{"formula": "CdZn3Te4", "sg": "I-42m", "xc": "PBEsol", "computed smallest direct gap [eV]": 1.033}